DFT results

We ran vdW-DF2 on C2H5OH adsorbed on clean IrO$_{2}$(110) (coverage 0.83 per nm², intact) (remark: the thin slab distorts; at best metastable, as a reacted form is lower in r2SCAN+rVV10) and found that its shortest bond from adsorbate O to surface Ir is 2.16 Å.

When an adsorbed oxygen atom on an iridium (111) surface already carrying 1.9 cyclopentadienyl ligands per square nanometer (1.61 nm² cell) is calculated with rev-vdW-DF2 (remark: the layer has a lower arrangement that the search missed), the shortest bond from adsorbate O to surface Ir is 2.05 Å.